DFT results

Q: What does PBEsol ΔSCF on r²SCAN+rVV10 geometries give for a surface O atom (bonded to Si, and to Sb of the adsorbate; 0.4 Å below the adsorbate-free surface's top heavy atom) beside the adsorbed product of the step O-Sb(OEt)2* + Sb(SiMe3)3 → O-Sb(OEt)(Sb(SiMe3)2)* + SiMe3(OEt) (earlier: Sb(OEt)3 binds at O-H and loses OEt as EtOH) on (101) surface of α-cristobalite SiO$_2$ with a single-silanol density of 4.9 nm⁻² (areal coverage of 0.61 per square nanometer) (remark: its lab check passed, but had no case like this; the product may have lower forms; less sure, as electrons probably drifted into a level that the hole pulls down)?
A: The E$_B$(O 1s) (adsorbate-free surface E$_{vac}$ = 0, calibrated to one experimental line) is 536.75 eV and the ΔE$_B$(O 1s) relative to the substrate line is -1.19 eV.

Q: What does PBEsol ΔSCF on r²SCAN+rVV10 geometries give for a surface O atom (bonded to H and Zn, and to Hf of the adsorbate; accepting an H bond from O; 0.1 Å above the adsorbate-free surface's top heavy atom) beside the adsorbed product of the step O-H* + Hf(NMe2)4 → O-Hf(NMe2)3* + HNMe2 on hydroxylated wurtzite ZnO(10-10), with 3.0 terminal OH, 3.0 bridging OH and 3.0 H2O per nm² (coverage 0.75 per nm²) (remark: its lab check passed, but had no case like this; the product may have lower forms)?
A: The E$_B$(O 1s) (adsorbate-free surface E$_{vac}$ = 0, calibrated to one experimental line) is 536.61 eV and the ΔE$_B$(O 1s) relative to the substrate line is 1.56 eV.

Q: What does r²SCAN ΔSCF on r²SCAN+rVV10 geometries give for an O atom (in C3NiO3; bonded to C; one of 3 alike) of the adsorbed product of the step Ni(CO)4 → Ni(CO)3* + CO on monoclinic HfO$_2$($\bar{1}$11) hydroxylated to 2.3 bridged and 2.3 terminal OH groups/nm² (areal coverage of 0.76 per square nanometer) (remark: its lab check passed, but had no case like this; the product may have lower forms; less sure, as electrons probably drifted into a level that the hole pulls down)?
A: The E$_B$(O 1s) (adsorbate-free surface E$_{vac}$ = 0, calibrated to one experimental line) is 538.67 eV, the ΔE$_B$(O 1s) relative to the substrate line is 3.47 eV and the final-state term of ΔE$_B$(O 1s) relative to the substrate peak is 0.97 eV.